Calculated properties

rhombohedral InSc₃Pt₄O₁₄ (R3̄m)
functional: r2SCAN
formation energy per atom: -1.9 eV atom⁻¹

Hf2CuAu3 (P4/nmm)
functional: r2SCAN
remark: the magnetic order is undecided
net magnetic moment μ: 0.1 μ_B/atom

triclinic NaBa₈Cu₃As₇O₃₂S (P1)
functional: r²SCAN+U
rigidity modulus: 20 GPa
Young's modulus of elasticity: 54 GPa

tetragonal CuPb₂BS₄ (I4̄)
functional: r2SCAN
formation energy per atom: -0.4 eV atom⁻¹

Cu2ZnSnTe3Se (Cm)
functional: r²SCAN+rVV10
computed band gap E_g: 0.0 eV

LiMgScNb6O11 (P21/m)
functional: HSE06
computed band gap E_g: 1.1 eV

(0 0 1) monoclinic LuNaP₂S₆ surface (C2)
functional: band alignment in G0W0 (on r²SCAN's bands)
E_vac − E_VBM at the G0W0 level: 8.02 eV
EA (G0W0, most stable surface): 3.70 eV

rhombohedral NbTa₂CoBa₄O₁₂ (R3̄m)
functional: r2SCAN
rigidity modulus: 74 GPa
Young's modulus of elasticity: 191 GPa

Eu2CBi (Cc)
functional: r²SCAN+rVV10
net magnetic moment μ: 3.5 μ_B/atom

anorpiment (As2S3) (P-1), (001) surface
functional: r²SCAN+rVV10
ionization potential: 5.8 eV

monoclinic VBO₄ (P2₁)
functional: r2SCAN
formation energy per atom: -2.5 eV atom⁻¹

tetragonal SnNbRh₂ (I4/mmm)
functional: r2SCAN
remark: the magnetic order is undecided
net magnetic moment μ: 0.1 μ_B/atom